DFT results

Compound; Space group; Theory; Result
ReBeB; Pnma; r2SCAN; volume 9.1 Å³/atom
KMgInSb₂ (potassium magnesium indium antimonide); P3m1; r²SCAN+rVV10; energy of formation -0.53 eV/atom